First-principles data

With r²SCAN, we obtain for V2KTeO8 [C2/m, no. 12] a reflectance (450 nm) of 14 %, a reflectance (550 nm) of 9 %, a reflectance (633 nm) of 9 % and a reflectance (650 nm) of 9 %.
With r²SCAN, we obtain for Ga2Ni2Si [P-3m1, no. 164] a reflectance (450 nm) of 46 %, a reflectance (550 nm) of 49 %, a reflectance (633 nm) of 50 % and a reflectance (650 nm) of 50 %.